First-principles data

Task: estimate the SevenNet-l3i5 (machine-learned potential) result for Sn substituting for Ga in CuHg2GaSe4 in I-4 (1 in 5).
Answer: substitutional energy 0.7 eV

Task: estimate the PBEsol result for a neutral nickel vacancy (V(Ni)) (site 1 of 3) in Co5Pd4Ni3 intermetallic in #8 (36-atom cell).
Answer: density of electronic states g(E) within roughly 0.4 eV on either side of the Fermi level 1.150 states/eV per atom, spin polarisation of the electronic states near the Fermi level -67.37 %, cell spin magnetic moment 36.69 μ_B and maximum spin magnetic moment on a single atom 1.930 μ_B

Task: estimate the r²SCAN+D3(BJ)-ATM result for the (10-10) facet of ScAg3Zn2 intermetallic in #194 (7.7 Å film).
Answer: E_surf 1.4 J m⁻²

Q: What does LDA give for CoRuCu10 intermetallic in #8?
A: The magnetic moment is 0.1 μB per atom.